Relaxed structures from a DFT study of these cases:
- H2 adsorbed on a disordered RuO2 layer on Ru(0001), with 3.8 OH per nm² (a model of ruthenium's native oxide), carrying the product of MoCl5 → MoCl4* + Cl*
- the reaction MoCl4* + H2 → MoHCl3* + HCl on a disordered RuO2 layer on Ru(0001), with 3.8 OH per nm² (a model of ruthenium's native oxide), carrying the product of MoCl5 → MoCl4* + Cl*

They can include metastable forms and reference structures, such as a clean host or a free molecule. Learned potentials proposed many of the starting structures, and made any amorphous part.

A slab (Cl5H6MoO35Ru91, net moment 3.8 μB), relaxed in r2SCAN+rVV10 with the first 25 atoms held:
138
Lattice="13.485 0 0 -6.7425 11.6784 0 0 0 27.5" pbc="T T F"
Ru 1.348 0.779 6
Ru 4.045 0.779 6
Ru 6.742 0.779 6
Ru 9.44 0.779 6
Ru 12.136 0.779 6
Ru 0 3.114 6
Ru 2.697 3.114 6
Ru 5.394 3.114 6
Ru 8.091 3.114 6
Ru 10.788 3.114 6
Ru -1.348 5.45 6
Ru 1.348 5.45 6
Ru 4.045 5.45 6
Ru 6.742 5.45 6
Ru 9.44 5.45 6
Ru -2.697 7.786 6
Ru 0 7.786 6
Ru 2.697 7.786 6
Ru 5.394 7.786 6
Ru 8.091 7.786 6
Ru -4.045 10.121 6
Ru -1.348 10.121 6
Ru 1.348 10.121 6
Ru 4.045 10.121 6
Ru 6.742 10.121 6
Ru 5.389 1.559 8.023
Ru 1.341 3.895 8.028
Ru 6.746 3.874 8.038
Ru 9.423 3.874 8.026
Ru -2.674 6.221 8.026
Ru -0.027 6.239 8.04
Ru 2.724 6.239 8.046
Ru 8.086 6.246 8.032
Ru -4.041 8.545 8.039
Ru -1.351 8.563 8.044
Ru 1.352 8.572 8.044
Ru 6.745 8.556 8.021
Ru -5.37 10.919 8.035
Ru -2.706 10.894 8.034
Ru 0.011 1.535 8.08
Ru 10.781 1.533 8.085
Ru 2.668 1.563 8.073
Ru 8.1 1.551 8.075
Ru -1.359 3.898 8.065
Ru 4.041 3.901 8.054
Ru 5.396 6.225 8.053
Ru 4.071 8.598 8.068
Ru 0.006 10.894 8.069
Ru 2.709 10.881 8.088
Ru 5.389 10.921 8.058
Ru 9.438 5.416 10.022
Ru 1.344 5.525 10.024
Ru 6.821 10.255 10.04
Ru 6.672 0.747 10.112
Ru 4.042 0.87 10.108
Ru 5.388 3.085 10.098
Ru 10.733 3.087 10.07
Ru -0.026 3.184 10.078
Ru 2.621 3.171 10.138
Ru 6.764 5.405 10.067
Ru 4.087 5.468 10.144
Ru -2.697 7.722 10.089
Ru 5.417 7.716 10.143
Ru -0.018 7.801 10.111
Ru 2.764 7.799 10.096
Ru 8.166 7.781 10.125
Ru -3.978 10.059 10.102
Ru -1.312 10.118 10.124
Ru 12.172 0.846 10.208
Ru 9.426 0.851 10.229
Ru 8.104 3.027 10.167
Ru -1.306 5.441 10.231
Ru 1.25 10.017 10.189
Ru 1.316 0.83 10.26
Ru 4.241 10.08 10.276
O 2.603 10.77 11.41
O -0.634 4.203 11.789
O -2.749 9.787 11.845
O 8.988 2.149 11.86
O 9.513 5.023 11.922
O 6.518 0.509 12.014
O 4.026 1.306 11.989
O 6.718 5.11 12.022
O 1.172 6.055 11.983
O 2.296 3.458 12.09
O 5.598 7.497 12.073
O 8.455 7.64 12.14
O 2.928 7.957 12.069
O 12.044 1.231 12.201
Ru 6.828 8.953 12.23
O 5.118 10.036 12.171
O 1.365 1.049 12.281
O 4.112 5.294 12.345
Ru 6.564 11.416 12.317
Ru -3.881 11.492 12.336
Ru 4.182 3.252 12.375
Ru 7.021 2.325 12.629
Ru -0.299 7.437 12.655
Ru -3.008 7.917 12.65
Ru -0.881 10.338 12.732
Ru -2.178 5.352 12.781
Ru 1.71 9.366 12.762
O -5.385 10.281 12.886
Ru 0.884 4.496 13.128
Ru 8.165 5.809 13.111
Ru 2.635 6.426 13.249
Ru 5.712 6.042 13.429
O 5.439 2.706 13.568
O -1.453 8.621 13.6
O 10.978 3.613 13.663
O 7.965 3.935 13.683
O -0.535 5.767 13.786
O -3.454 6.404 13.816
O 1.235 7.796 13.829
O 0.232 2.996 13.947
O 0.624 10.577 13.933
O -2.447 11.197 13.855
Ru 12.157 2.051 14.033
H 0.922 11.539 14.018
O 7.826 1.44 14.148
Ru 9.304 2.613 14.073
H 4.589 0.395 14.151
O 7.163 6.947 14.297
O 12.879 0.086 14.412
O 10.463 0.989 14.469
O 4.212 6.883 14.476
O 2.285 4.861 14.571
Cl 3.445 9.649 14.681
O 5.612 4.831 14.902
H 0.184 0.022 14.971
H 6.386 4.247 14.957
H 4.171 6.377 15.304
H 1.833 5.155 15.375
Mo 4.324 11.525 15.793
Cl 9.169 3.274 16.215
Cl 12.197 2.041 16.442
Cl 5.909 10.325 16.957
Cl 2.679 11.597 17.303

A slab (Cl5H8MoO35Ru91, net moment 3.7 μB), relaxed in r2SCAN+rVV10 with the first 25 atoms held:
140
Lattice="13.485 0 0 -6.7425 11.6784 0 0 0 27.5" pbc="T T F"
Ru 1.348 0.779 6
Ru 4.045 0.779 6
Ru 6.742 0.779 6
Ru 9.44 0.779 6
Ru 12.136 0.779 6
Ru 0 3.114 6
Ru 2.697 3.114 6
Ru 5.394 3.114 6
Ru 8.091 3.114 6
Ru 10.788 3.114 6
Ru -1.348 5.45 6
Ru 1.348 5.45 6
Ru 4.045 5.45 6
Ru 6.742 5.45 6
Ru 9.44 5.45 6
Ru -2.697 7.786 6
Ru 0 7.786 6
Ru 2.697 7.786 6
Ru 5.394 7.786 6
Ru 8.091 7.786 6
Ru -4.045 10.121 6
Ru -1.348 10.121 6
Ru 1.348 10.121 6
Ru 4.045 10.121 6
Ru 6.742 10.121 6
Ru 5.389 1.559 8.023
Ru 1.341 3.895 8.028
Ru 6.746 3.873 8.039
Ru 9.423 3.872 8.025
Ru -2.674 6.222 8.026
Ru -0.026 6.238 8.039
Ru 2.724 6.237 8.048
Ru 8.085 6.246 8.033
Ru -4.042 8.544 8.039
Ru -1.351 8.563 8.044
Ru 1.352 8.571 8.044
Ru 6.745 8.556 8.022
Ru -5.371 10.919 8.035
Ru -2.706 10.895 8.035
Ru 0.011 1.535 8.08
Ru 10.782 1.533 8.083
Ru 2.67 1.564 8.076
Ru 8.1 1.552 8.075
Ru -1.36 3.898 8.064
Ru 4.042 3.898 8.053
Ru 5.396 6.224 8.053
Ru 4.07 8.597 8.067
Ru 0.006 10.892 8.067
Ru 2.708 10.88 8.089
Ru 5.389 10.921 8.058
Ru 9.438 5.417 10.021
Ru 1.342 5.525 10.026
Ru 6.82 10.257 10.041
Ru 6.675 0.745 10.109
Ru 4.044 0.868 10.11
Ru 5.398 3.083 10.097
Ru 10.732 3.085 10.069
Ru -0.028 3.185 10.076
Ru 2.619 3.165 10.148
Ru 6.764 5.404 10.07
Ru 4.088 5.467 10.146
Ru -2.698 7.723 10.088
Ru 5.415 7.713 10.144
Ru -0.019 7.8 10.111
Ru 2.765 7.798 10.096
Ru 8.166 7.78 10.127
Ru -3.98 10.063 10.1
Ru -1.313 10.118 10.126
Ru 9.43 0.849 10.225
Ru 12.173 0.846 10.211
Ru 8.101 3.023 10.172
Ru -1.308 5.442 10.227
Ru 1.25 10.016 10.188
Ru 1.318 0.828 10.256
Ru 4.242 10.079 10.275
O 2.605 10.77 11.408
O -0.639 4.208 11.791
O -2.741 9.789 11.843
O 9.02 2.155 11.854
O 9.514 5.031 11.92
O 6.534 0.503 12.012
O 4.027 1.303 11.992
O 6.715 5.109 12.028
O 1.167 6.061 11.985
O 2.26 3.467 12.088
O 5.598 7.5 12.075
O 8.45 7.639 12.144
O 2.926 7.959 12.071
O 12.04 1.235 12.205
Ru 6.827 8.956 12.227
O 5.115 10.036 12.17
O 1.365 1.048 12.279
Ru 6.558 11.419 12.32
Ru -3.882 11.489 12.336
Ru 4.143 3.267 12.35
O 4.104 5.302 12.353
Ru 7.036 2.318 12.62
Ru -0.299 7.447 12.658
Ru -3.011 7.922 12.652
Ru -0.876 10.336 12.735
Ru -2.179 5.365 12.778
Ru 1.714 9.37 12.764
O -5.388 10.284 12.886
Ru 0.869 4.5 13.132
Ru 8.166 5.806 13.115
Ru 2.63 6.431 13.253
Ru 5.714 6.052 13.43
O 5.449 2.73 13.5
O -1.456 8.626 13.604
O 10.984 3.631 13.671
O 7.983 3.93 13.684
O -0.539 5.779 13.79
O -3.456 6.41 13.818
O 1.234 7.805 13.832
O 0.628 10.577 13.939
O -2.447 11.197 13.852
Ru 12.148 2.056 14.04
O 0.229 2.995 13.954
H 0.927 11.538 14.02
H 4.586 0.397 14.145
O 7.844 1.444 14.13
Ru 9.329 2.612 14.076
O 7.17 6.931 14.314
O 12.882 0.092 14.418
O 10.464 0.979 14.49
O 4.209 6.886 14.479
O 2.274 4.867 14.575
Cl 3.457 9.646 14.691
H 6.368 4.235 14.941
O 5.596 4.822 14.887
H 0.189 0.034 14.973
H 4.17 6.375 15.303
H 1.823 5.162 15.379
Mo 4.338 11.516 15.802
Cl 9.172 3.258 16.221
Cl 12.2 2.046 16.449
Cl 5.933 10.329 16.965
Cl 2.7 11.578 17.322
H -1.102 8.958 21.055
H -0.484 8.715 21.386

A slab (Cl5H8MoO35Ru91, net moment 3.7 μB), relaxed in r2SCAN+rVV10 with the first 25 atoms held:
140
Lattice="13.485 0 0 -6.7425 11.6784 0 0 0 27.5" pbc="T T F"
Ru 1.348 0.779 6
Ru 4.045 0.779 6
Ru 6.742 0.779 6
Ru 9.44 0.779 6
Ru 12.136 0.779 6
Ru 0 3.114 6
Ru 2.697 3.114 6
Ru 5.394 3.114 6
Ru 8.091 3.114 6
Ru 10.788 3.114 6
Ru -1.348 5.45 6
Ru 1.348 5.45 6
Ru 4.045 5.45 6
Ru 6.742 5.45 6
Ru 9.44 5.45 6
Ru -2.697 7.786 6
Ru 0 7.786 6
Ru 2.697 7.786 6
Ru 5.394 7.786 6
Ru 8.091 7.786 6
Ru -4.045 10.121 6
Ru -1.348 10.121 6
Ru 1.348 10.121 6
Ru 4.045 10.121 6
Ru 6.742 10.121 6
Ru 5.388 1.559 8.023
Ru 1.341 3.895 8.028
Ru 6.746 3.874 8.039
Ru 9.423 3.873 8.025
Ru -2.674 6.222 8.026
Ru -0.026 6.238 8.04
Ru 2.724 6.237 8.047
Ru 8.085 6.246 8.033
Ru -4.042 8.545 8.039
Ru -1.351 8.563 8.044
Ru 1.352 8.571 8.044
Ru 6.745 8.556 8.021
Ru -5.37 10.919 8.035
Ru -2.706 10.895 8.034
Ru 0.011 1.535 8.081
Ru 10.782 1.533 8.083
Ru 2.669 1.564 8.076
Ru 8.1 1.552 8.075
Ru -1.36 3.898 8.064
Ru 4.042 3.898 8.053
Ru 5.396 6.224 8.053
Ru 4.07 8.598 8.067
Ru 0.007 10.892 8.067
Ru 2.708 10.88 8.089
Ru 5.389 10.921 8.058
Ru 9.438 5.416 10.022
Ru 1.342 5.526 10.026
Ru 6.82 10.257 10.041
Ru 6.675 0.745 10.109
Ru 4.044 0.867 10.109
Ru 5.398 3.083 10.097
Ru 10.732 3.086 10.069
Ru -0.028 3.185 10.077
Ru 2.619 3.165 10.148
Ru 6.764 5.403 10.069
Ru 4.088 5.467 10.146
Ru -2.698 7.723 10.089
Ru 5.415 7.713 10.142
Ru -0.019 7.8 10.111
Ru 2.765 7.798 10.095
Ru 8.165 7.781 10.127
Ru -3.977 10.061 10.101
Ru -1.312 10.119 10.124
Ru 9.43 0.849 10.226
Ru 12.173 0.846 10.211
Ru 8.102 3.024 10.172
Ru -1.308 5.442 10.228
Ru 1.25 10.015 10.188
Ru 1.317 0.829 10.257
Ru 4.242 10.079 10.275
O 2.605 10.77 11.408
O -0.64 4.207 11.791
O -2.746 9.787 11.844
O 9.017 2.153 11.855
O 9.514 5.029 11.921
O 6.533 0.502 12.011
O 4.025 1.302 11.991
O 6.715 5.105 12.029
O 1.166 6.06 11.986
O 2.26 3.467 12.087
O 5.599 7.499 12.072
O 8.45 7.639 12.144
O 2.924 7.96 12.07
O 12.04 1.235 12.205
Ru 6.826 8.956 12.228
O 5.115 10.035 12.172
O 1.364 1.048 12.279
Ru 6.558 11.419 12.32
Ru -3.883 11.489 12.337
Ru 4.143 3.267 12.35
O 4.105 5.302 12.351
Ru 7.034 2.315 12.62
Ru -0.301 7.446 12.658
Ru -3.013 7.92 12.652
Ru -0.879 10.335 12.735
Ru -2.179 5.363 12.779
Ru 1.713 9.371 12.765
O -5.39 10.284 12.887
Ru 0.87 4.5 13.132
Ru 8.165 5.804 13.115
Ru 2.63 6.432 13.251
Ru 5.715 6.052 13.428
O 5.447 2.727 13.501
O -1.458 8.625 13.605
O 10.983 3.63 13.672
O 7.981 3.93 13.685
O -0.539 5.778 13.79
O -3.458 6.408 13.818
O 1.233 7.805 13.832
O 0.625 10.577 13.939
O -2.448 11.197 13.853
Ru 12.15 2.055 14.041
O 0.23 2.994 13.956
H 0.924 11.537 14.02
H 4.586 0.397 14.145
O 7.842 1.444 14.131
Ru 9.326 2.612 14.077
O 7.169 6.932 14.313
O 12.883 0.091 14.418
O 10.463 0.982 14.488
O 4.211 6.905 14.458
O 2.28 4.864 14.569
Cl 3.451 9.652 14.698
H 6.364 4.227 14.925
O 5.596 4.821 14.884
H 0.19 0.032 14.973
H 4.177 6.462 15.321
H 1.839 5.154 15.38
Mo 4.342 11.523 15.802
Cl 9.171 3.256 16.222
Cl 12.201 2.045 16.45
Cl 5.937 10.328 16.962
H 5.439 6.388 17.075
H 5.106 6.998 17.342
Cl 2.712 11.587 17.33

A slab (Cl5H6MoO35Ru91, net moment 3.7 μB), relaxed in r2SCAN+rVV10 with the first 25 atoms held:
138
Lattice="13.485 0 0 -6.7425 11.6784 0 0 0 27.5" pbc="T T F"
Ru 1.348 0.779 6
Ru 4.045 0.779 6
Ru 6.742 0.779 6
Ru 9.44 0.779 6
Ru 12.136 0.779 6
Ru 0 3.114 6
Ru 2.697 3.114 6
Ru 5.394 3.114 6
Ru 8.091 3.114 6
Ru 10.788 3.114 6
Ru -1.348 5.45 6
Ru 1.348 5.45 6
Ru 4.045 5.45 6
Ru 6.742 5.45 6
Ru 9.44 5.45 6
Ru -2.697 7.786 6
Ru 0 7.786 6
Ru 2.697 7.786 6
Ru 5.394 7.786 6
Ru 8.091 7.786 6
Ru -4.045 10.121 6
Ru -1.348 10.121 6
Ru 1.348 10.121 6
Ru 4.045 10.121 6
Ru 6.742 10.121 6
Ru 5.388 1.559 8.023
Ru 1.341 3.895 8.028
Ru 6.746 3.874 8.039
Ru 9.423 3.873 8.025
Ru -2.674 6.222 8.026
Ru -0.026 6.238 8.04
Ru 2.724 6.237 8.048
Ru 8.085 6.246 8.033
Ru -4.042 8.545 8.039
Ru -1.351 8.563 8.044
Ru 1.352 8.571 8.044
Ru 6.745 8.556 8.022
Ru -5.37 10.919 8.035
Ru -2.706 10.895 8.034
Ru 0.011 1.535 8.081
Ru 10.782 1.533 8.083
Ru 2.669 1.564 8.076
Ru 8.1 1.552 8.075
Ru -1.36 3.898 8.064
Ru 4.042 3.898 8.053
Ru 5.396 6.224 8.053
Ru 4.07 8.597 8.067
Ru 0.006 10.892 8.067
Ru 2.708 10.88 8.089
Ru 5.389 10.921 8.058
Ru 9.438 5.417 10.021
Ru 1.342 5.526 10.026
Ru 6.82 10.257 10.041
Ru 6.675 0.745 10.109
Ru 4.044 0.867 10.11
Ru 5.398 3.083 10.097
Ru 10.732 3.085 10.069
Ru -0.028 3.185 10.077
Ru 2.619 3.165 10.148
Ru 6.764 5.404 10.069
Ru 4.088 5.467 10.146
Ru -2.698 7.723 10.089
Ru 5.415 7.713 10.144
Ru -0.019 7.8 10.111
Ru 2.765 7.798 10.096
Ru 8.165 7.781 10.127
Ru -3.978 10.062 10.101
Ru -1.312 10.119 10.124
Ru 9.43 0.849 10.225
Ru 12.173 0.846 10.21
Ru 8.101 3.024 10.172
Ru -1.308 5.442 10.228
Ru 1.25 10.016 10.188
Ru 1.317 0.829 10.257
Ru 4.242 10.079 10.275
O 2.604 10.77 11.408
O -0.64 4.207 11.791
O -2.745 9.788 11.844
O 9.018 2.154 11.854
O 9.514 5.029 11.92
O 6.533 0.502 12.012
O 4.026 1.303 11.991
O 6.715 5.107 12.028
O 1.167 6.06 11.986
O 2.26 3.467 12.088
O 5.598 7.5 12.074
O 8.45 7.639 12.143
O 2.926 7.959 12.071
O 12.04 1.235 12.205
Ru 6.826 8.956 12.227
O 5.115 10.036 12.171
O 1.364 1.048 12.28
Ru 6.558 11.419 12.319
Ru -3.883 11.489 12.337
Ru 4.143 3.267 12.35
O 4.105 5.301 12.354
Ru 7.035 2.316 12.62
Ru -0.301 7.446 12.658
Ru -3.012 7.92 12.652
Ru -0.878 10.335 12.734
Ru -2.179 5.363 12.778
Ru 1.713 9.37 12.764
O -5.389 10.284 12.887
Ru 0.869 4.5 13.132
Ru 8.165 5.805 13.115
Ru 2.63 6.431 13.253
Ru 5.715 6.052 13.43
O 5.448 2.729 13.501
O -1.458 8.625 13.604
O 10.983 3.63 13.671
O 7.982 3.93 13.684
O -0.539 5.778 13.79
O -3.457 6.409 13.818
O 1.233 7.804 13.832
O 0.626 10.576 13.938
O -2.448 11.197 13.853
Ru 12.148 2.055 14.041
O 0.228 2.994 13.955
H 0.925 11.537 14.02
H 4.586 0.397 14.145
O 7.842 1.443 14.131
Ru 9.327 2.611 14.075
O 7.17 6.932 14.312
O 12.881 0.091 14.417
O 10.462 0.977 14.486
O 4.21 6.886 14.477
O 2.273 4.869 14.576
Cl 3.453 9.645 14.691
H 6.367 4.235 14.941
O 5.596 4.823 14.888
H 0.188 0.032 14.973
H 4.171 6.374 15.302
H 1.823 5.166 15.379
Mo 4.338 11.516 15.8
Cl 9.17 3.254 16.22
Cl 12.198 2.044 16.449
Cl 5.933 10.327 16.962
Cl 2.702 11.578 17.322

A slab (Cl4H7MoO35Ru91, net moment 5.3 μB), relaxed in r2SCAN+rVV10 with the first 25 atoms held:
138
Lattice="13.485 0 0 -6.7425 11.6784 0 0 0 27.5" pbc="T T F"
Ru 1.348 0.779 6
Ru 4.045 0.779 6
Ru 6.742 0.779 6
Ru 9.44 0.779 6
Ru 12.136 0.779 6
Ru 0 3.114 6
Ru 2.697 3.114 6
Ru 5.394 3.114 6
Ru 8.091 3.114 6
Ru 10.788 3.114 6
Ru -1.348 5.45 6
Ru 1.348 5.45 6
Ru 4.045 5.45 6
Ru 6.742 5.45 6
Ru 9.44 5.45 6
Ru -2.697 7.786 6
Ru 0 7.786 6
Ru 2.697 7.786 6
Ru 5.394 7.786 6
Ru 8.091 7.786 6
Ru -4.045 10.121 6
Ru -1.348 10.121 6
Ru 1.348 10.121 6
Ru 4.045 10.121 6
Ru 6.742 10.121 6
Ru 5.389 1.558 8.023
Ru 1.342 3.893 8.032
Ru 6.747 3.874 8.039
Ru 9.422 3.872 8.026
Ru -2.675 6.223 8.023
Ru -0.025 6.239 8.036
Ru 2.724 6.237 8.045
Ru 8.084 6.244 8.032
Ru -4.042 8.545 8.04
Ru -1.352 8.564 8.043
Ru 1.351 8.574 8.042
Ru 6.745 8.558 8.021
Ru -5.37 10.919 8.036
Ru -2.706 10.895 8.033
Ru 0.009 1.541 8.073
Ru 8.099 1.549 8.076
Ru 10.781 1.535 8.082
Ru 2.673 1.57 8.079
Ru -1.36 3.895 8.066
Ru 4.04 3.899 8.056
Ru 5.398 6.222 8.053
Ru 4.072 8.596 8.064
Ru 0.006 10.895 8.068
Ru 2.709 10.88 8.081
Ru 5.391 10.919 8.066
Ru 9.436 5.418 10.018
Ru 1.34 5.529 10.023
Ru 6.676 0.748 10.113
Ru 4.045 0.871 10.112
Ru 5.396 3.084 10.095
Ru 10.732 3.084 10.07
Ru -0.029 3.184 10.083
Ru 6.764 5.399 10.074
Ru 4.089 5.467 10.144
Ru -2.698 7.724 10.09
Ru 5.415 7.705 10.142
Ru -0.018 7.803 10.107
Ru 2.764 7.796 10.092
Ru 8.164 7.777 10.124
Ru -3.979 10.06 10.102
Ru -1.311 10.125 10.123
Ru 6.827 10.26 10.052
Ru 1.318 0.836 10.229
Ru 9.431 0.85 10.226
Ru 12.178 0.821 10.197
Ru 8.103 3.022 10.175
Ru 2.62 3.173 10.165
Ru -1.31 5.44 10.206
Ru 1.25 10.021 10.184
Ru 4.247 10.068 10.274
O 2.609 10.776 11.393
O -0.631 4.223 11.797
O -2.763 9.808 11.842
O 9.04 2.168 11.853
O 9.504 5.047 11.918
O 6.542 0.519 12.022
O 4.018 1.313 11.994
O 6.718 5.08 12.037
O 1.151 6.086 11.971
O 2.256 3.46 12.104
O 5.601 7.478 12.069
O 8.442 7.63 12.139
O 2.916 7.938 12.06
O 11.963 1.14 12.213
Ru 6.823 8.94 12.23
O 5.111 10 12.162
O 1.333 1.029 12.263
O 4.097 5.301 12.346
Ru 6.544 11.377 12.347
Ru -3.893 11.502 12.34
Ru 4.149 3.266 12.365
Ru -0.318 7.479 12.648
Ru -3.032 7.945 12.65
Ru 7.076 2.318 12.669
Ru -0.89 10.352 12.723
Ru -2.178 5.412 12.75
Ru 1.703 9.368 12.76
O -5.383 10.265 12.894
Ru 0.87 4.541 13.138
Ru 8.16 5.798 13.124
Ru 2.609 6.428 13.247
Ru 5.707 6.031 13.433
O 5.473 2.743 13.51
O 10.997 3.674 13.602
O -1.476 8.647 13.603
O 7.998 3.929 13.727
O -0.549 5.81 13.776
O -3.461 6.424 13.813
O 1.212 7.811 13.83
Ru 12.147 2.125 13.892
O 0.604 10.57 13.936
O -2.461 11.211 13.856
H 0.931 11.517 14.029
H 4.574 0.411 14.147
Ru 9.38 2.627 14.114
O 0.221 3.027 14.059
O 7.908 1.44 14.167
O 7.16 6.938 14.302
Cl 3.396 9.692 14.441
O 12.931 0.199 14.47
O 4.202 6.883 14.466
O 2.267 4.886 14.588
O 10.587 1.06 14.664
O 5.601 4.829 14.913
H 0.274 0.187 14.97
H 6.365 4.231 14.951
H 4.158 6.387 15.299
H 1.816 5.191 15.388
Mo 4.437 11.498 15.868
Cl 9.428 3.276 16.259
H 11.95 1.069 16.718
Cl 5.953 10.028 16.739
Cl 2.831 11.427 17.417
